## In3AsSb2 in #8, +1.6% strain applied along the [010] axis
r2SCAN results
mean density of states in a window of roughly ±0.2 eV centred on E_F: 0.377 states/eV per atom